Calculated properties

TlAgBa₄I₂ (No. 10) / DFT-HSE06 / calculated energy band gap 0.00 eV
In₅Zr₂Mg (No. 55) / DFT-r2SCAN / Zr 4d contribution to N(EF) in states per eV per Zr atom 0.61 / In 5s contribution to N(EF) in states per eV per In atom 0.081 / In 5p contribution to N(EF) in states per eV per In atom 0.17
ordered spinel Mn₃MgLi₂O₈ / r2SCAN+U / compression modulus 132 GPa
δ-MgB₂H₈ / r2SCAN shifted to the HSE06 gap / refractive index in the long-wavelength limit 1.61 / optical dielectric constant 2.59 / index of refraction at 589 nm 1.63 / optical birefringence (λ → ∞) 0.011 / birefringence (λ = 589 nm) 0.012 / νd 47
PdIr₃Si₄ (No. 6) / DFT-r2SCAN / Ir 5d contribution to N(EF) in states per eV per Ir atom 0.26 / Pd 4d contribution to N(EF) in states per eV per Pd atom 0.067 / Si 3p contribution to N(EF) in states per eV per Si atom 0.13
In₂TaTi₃ (No. 123) / DFT-r2SCAN / mean Ti Bader volume 13.0 Å^3 / mean Ta Bader volume 22.7 Å^3 / mean In Bader volume 25.0 Å^3
AlMn₅Ti₄ (No. 123) / DFT-r2SCAN / mean atoms-in-molecules (AIM) charge on Ti 1.10 e / mean atoms-in-molecules (AIM) charge on Mn -0.99 e / mean atoms-in-molecules (AIM) charge on Al 0.53 e
CaCo2P2 (P-3m1) / DFT-r2SCAN / mean atoms-in-molecules (AIM) charge on Ca 1.37 e / mean atoms-in-molecules (AIM) charge on Co 0.11 e / mean atoms-in-molecules (AIM) charge on P -0.79 e
Np₂MgCa₃N₆ (No. 12) / DFT-r2SCAN / net magnetization 0.33 μB/atom
GaZnIr₂Sc₄ (No. 166) / DFT-r2SCAN / spectral position of the reflectivity minimum 530 nm / reflectance at the local minimum of the reflection spectrum 31 %
NaMn3(CO3)4 (R32) / r2SCAN+U / Mn quadrupolar coupling constant CQ (absolute value) 11.6 MHz / highest Mn NQR frequency 3.43 MHz
AlHfSc (No. 107) / DFT-r2SCAN / calculated energy band gap 0.00 eV
Pt₃Rh₂Co (No. 11) / DFT-r2SCAN / Co-site Vzz 4.09 ×10²¹ V/m² / quadrupole asymmetry parameter for cobalt 0.80 / Co quadrupolar coupling constant CQ (absolute value) 41.5 MHz / highest Co NQR frequency 8.29 MHz
In₂Zn₂Rh₃ (No. 12) / DFT-r2SCAN / In quadrupolar coupling constant CQ (absolute value) 198 MHz / highest In NQR frequency 32.8 MHz
GaPt₃Ca₃ (No. 63) / DFT-r2SCAN / platinum 5d occupation number per atom 9.3 / centre of gravity of the occupied Pt 5d states with respect to the Fermi energy -3.35 eV / gallium 4s occupation number per atom 1.5 / centre of gravity of the occupied Ga 4s states with respect to the Fermi energy -6.67 eV / gallium 4p occupation number per atom 2.4 / centre of gravity of the occupied Ga 4p states with respect to the Fermi energy -3.36 eV
NaZnO₃H₃ (No. 106) / DFT-r2SCAN / dE_g/dP 46.7 meV/GPa / calculated bandgap volume deformation potential αV -1.81 eV / calculated direct-gap volume deformation potential aV -2.60 eV / K 38.8 GPa
Y4C2SeS (P-6m2) / DFT-r2SCAN / conduction-band density-of-states effective mass 0.87 m_0 / effective DOS Nc (T = 300 K) 2e+19 cm⁻³ / energy of the next conduction band above the lowest one 0.44 eV / hole effective mass 0.48 m_0 / valence-band density-of-states effective mass 0.73 m_0 / effective density of states in the valence band at 300 K 1.6e+19 cm⁻³
Al₄Cu₂Ca (No. 62) / DFT-r2SCAN / Ca-site Vzz 0.93 ×10²¹ V/m² / quadrupole asymmetry parameter for calcium 0.31 / Ca quadrupolar coupling constant CQ (absolute value) 0.913 MHz / highest Ca NQR frequency 0.194 MHz
Sn₂AgPd₂ (No. 164) / DFT-r2SCAN / nearest-neighbour Pd–Sn distance 2.70 Å / nearest-neighbour Pd–Ag distance 2.81 Å
C12H12N6O8 (P21/c) / r2SCAN+rVV10 / m*h,b 15 m_0
huntite-type NdFe₃B₄O₁₂ / r2SCAN+U / neodymium 5d occupation number per atom 1.1 / DOS-weighted average of E − E_VBM over occupied Nd 5d states -3.40 eV / iron 3d occupation number per atom 5.6 / DOS-weighted average of E − E_VBM over occupied Fe 3d states -5.89 eV / boron 2p occupation number per atom 1.0 / DOS-weighted average of E − E_VBM over occupied B 2p states -4.80 eV
Fe8Co2Si (C2/m) / DFT-r2SCAN / nearest-neighbour Fe–Co distance 2.43 Å / Fe–Fe nearest-neighbor distance 2.44 Å / nearest-neighbour Fe–Si distance 2.46 Å
Mn₈TaTi₃ (No. 156) / DFT-r2SCAN / titanium 3d occupation number per atom 2.9 / centre of gravity of the occupied Ti 3d states with respect to the Fermi energy -1.57 eV / tantalum 5d occupation number per atom 4.2 / centre of gravity of the occupied Ta 5d states with respect to the Fermi energy -2.14 eV / manganese 3d occupation number per atom 5.7 / centre of gravity of the occupied Mn 3d states with respect to the Fermi energy -2.78 eV
Sc4CSe3 (Cmmm) / DFT-r2SCAN (remark: metallic, and in good metals electrons carry most of the heat) / electronic thermal conductivity LσT at 300 K (Wiedemann–Franz) 18 W/m·K / K/G 1.47 / P-wave velocity VP 6.27 km s⁻¹ / S-wave velocity VS 3.74 km s⁻¹ / average sound velocity 4.14 km s⁻¹ / θD 467 K / minimum lattice thermal conductivity 1.1 W/m·K
VRbO₃ (No. 57) / r2SCAN shifted to the HSE06 gap / threshold energy for direct absorption of 1 per micrometer 4.74 eV / calculated absorption onset relative to the band gap 0.06 eV / threshold energy for direct absorption of 10 per micrometer 4.86 eV / direct contribution to the absorption coefficient at 589 nm 0.00 per μm / limiting efficiency of a 0.5-micrometre-thick solar cell based on the direct absorption spectrum 0.0 %
Pu₂Cs₃Cl₇ (No. 139) / r2SCAN+rVV10 / magnetic polarization J 0.32 T / P(EF) 99 %
In₆ZrHf₅ (No. 71) / DFT-r2SCAN / density of states at the Fermi level with spin-orbit coupling 0.59 per eV per atom
Mn₃LaGe₂ (No. 194) / DFT-r2SCAN / La-site Vzz -1.51 ×10²¹ V/m² / quadrupole asymmetry parameter for lanthanum 0.00 / La quadrupolar coupling constant CQ (absolute value) 7.53 MHz / highest La NQR frequency 1.61 MHz / Ge-site Vzz 2.49 ×10²¹ V/m² / quadrupole asymmetry parameter for germanium 0.00
C₁₁H₁₆N₂O₅S (No. 2) / r2SCAN+rVV10 / mean C Bader volume 9.3 Å^3 / mean H Bader volume 5.5 Å^3 / mean O Bader volume 16.4 Å^3 / mean N Bader volume 10.0 Å^3 / mean S Bader volume 17.4 Å^3
Cd₅MgAs₂Cl₆ (No. 164) / r2SCAN with spin–orbit coupling / band gap Eg including spin-orbit coupling (r2SCAN) 2.22 eV
potassium-intercalated graphite (KC₈) / DFT-r2SCAN / enthalpy of formation -0.05 eV per atom [experiment: formation enthalpy -32.1 kJ/mol]
SnTa₃P₆O₂₄ (No. 146) / DFT-r2SCAN / in-plane electron effective mass m*ab 3.3 m_0 / me* along c 3.7 m_0